Simulation summary

Compound & Space group & Theory & Remark & Result \\
\hline
Ti9C4 & #157 & r2SCAN & the magnetic order is undecided & largest atomic moment 0.18 μB; magnetisation 0.00 T; size of the spin polarisation at Fermi level 0.00 %; lead of parallel spins over the best other order -1 meV per magnetic atom \\
CaSnO3 (010) (Pnma) on a BaTiO3 (100) (Amm2) substrate & - & r²SCAN+rVV10 & - & work of separation 2.84 J/m²; shortest distance across 1.93 Å; interface dipole -1.88 eV \\